Simulation summary

With PBEsol, we obtain for the (100) surface of LiCl2 [P-1] (10.5 Å film) an average distance from each atom to its closest neighbor of 2.245 angstrom, a slab thickness between the outermost nuclei of 8.460 angstrom and a min. internuclear distance of 2.051 angstrom.
Calculations on a Hf_Sb center in Ag3 Sb1 Te4 [No. 31] (1 in every 4 substituted) with SevenNet-l3i5 (machine-learned potential) yield a substitutional energy of -1.78 eV.
With r2SCAN, we obtain for a V_Ni^{0} center (12-fold site) in Ni5 Si2 [No. 66] (supercell size: 28 atoms) an electronic density of states near the Fermi level (within about 0.4 eV) of 0.547 states/eV per atom.
Calculations on a Rh_Ru^{0} center (next to 5 Rh and 7 Ru) in Rh3 Ru4 [No. 176] (supercell size: 28 atoms) with HSE12s yield an electronic density of states near the Fermi level (within about 0.4 eV) of 0.861 states/eV per atom.
With HSE06, we obtain for a Cd_Ag center in Ag1 Cu2 P1 S4 [No. 31] (1 in every 4 substituted) (remark: doubtful) a calculated largest spacing between adjacent energy levels near the Fermi level of 0.989 eV.
With PBEsol, we obtain for the Cl6 K2 Nb1 (0001) surface [No. 164] (11.3 Å thick) a surface energy γ of 0.04 J m-2.
Calculations on the Ag2 Be1 S4 Sn1 (100) surface [No. 82] (8.4 Å thick) with HSE06 yield a calculated band gap Eg of 2.35 eV.
Calculations on a Sc_Ta^{0} center in C4 Hf2 Sc1 Ta1 [No. 10] (32-atom cell, μi = μi(pure element)) with PBEsol yield a formation energy E_f of 1.38 eV.
Calculations on a V_Se^{0} center in Ge2 Se1 Sn2 Te3 [No. 160] (32-atom cell, μi = μi(pure element)) with LDA (remark: doubtful: it includes the strain energy of another functional's geometry) yield a formation energy E_f of 2.68 eV.
Calculations on Mg substituting for Ti (13-fold site) in ZrTi3Ru2 [P4/mmm] (1 in 12) with MS-B86bl yield an electronic density of states near the Fermi level (within about 0.4 eV) of 0.716 states/eV per atom.
With r2SCAN, we obtain for a neutral B interstitial in Ta2NbMoCo8 [P3m1] (36-atom cell) an electronic density of states near the Fermi level (within about 0.4 eV) of 1.068 states/eV per atom, a spin polarization around the Fermi energy of -23.83 % and a largest single-site spin moment (m_max) of 1.823 μ_B.
With r2SCAN+SOC, we obtain for Nb substituting for Sc in ScZrRh2 [P4/mmm] (1 in 8) an electronic density of states near the Fermi level (within about 0.4 eV) of 0.660 states/eV per atom.
With HSE06, we obtain for helvite (Be3Mn4Si3O12S) (remark: not the ground state) a total magnetic moment per atom of 0.87 μB per atom.
With PET-OMAD-S (machine-learned potential), we obtain for a neutral Hf-on-Zr antisite in Hf2ZrAl [P4/mmm] (32-atom cell, from the pure elements) a formation energy E_f of 0.11 eV.
Calculations on a Sn_Fe center in cubic perovskite BaFeO3 (1 in every 8 substituted) with PBEsol (remark: doubtful) yield a substitutional energy of -0.82 eV.
With r2SCAN+SOC, we obtain for the Rh3 W1 (10-11) surface [No. 194] (12.7 Å thick) an electronic density of states near the Fermi level (within about 0.2 eV) of 0.911 states/eV per atom.